* rhombohedral COS (R3m), (101̄0) biaxial strain, ε = +1%: r2SCAN+rVV10 atomic volume 20.1 A^3/atom
* tetragonal Sn₄NiPd (P4/mmm), +2.25% [001] uniaxial strain: SOGGA atomic volume 21.0 A^3/atom
* Hf3Cr2In3 (Immm), no spin: vdW-DF-cx (remark: doubtful: it includes the strain energy of another functional's geometry) total energy with respect to the ferromagnetically initialized calculation 98.12 meV per Cr atom
* monoclinic Sn₂Ca₄S₃O₅ (Pm), (001) biaxial strain, ε = -1%: r2SCAN electron effective mass m* 0.35 m0